Calculated properties

We ran PBE on ordered NaTa₀.₅Nb₀.₅O₃ (No. 146) (+0.75% uniaxial strain along [0001]) and found that its cell volume per atom is 12 Å3/atom.

When Cr1 Ge1 Sr2 Zn4 (No. 63) is calculated with PBE, the cell volume per atom is 22 Å3/atom.